RbLiO2 (space group P2_1/m) was studied in r2SCAN, where its average volume per atom equals 15.1 Å^3/atom. Within PBE0, Sr2Sc2O5 (space group Cmcm) is found to have a calculated smallest direct gap of 5.67 eV, a calculated energy gap including spin-orbit interaction of 5.54 eV, a crystal density of 4.64 g cm⁻³ and a decomposition energy ΔE_d (compound minus competing phases) of 82 meV per atom. MoTe2O7 (space group Pmn21) was studied in r2SCAN+rVV10, where its compression modulus equals 31 GPa. Within r2SCAN, Li3GdN2 (space group Ia-3) is found to have a formation enthalpy of -0.89 eV per atom.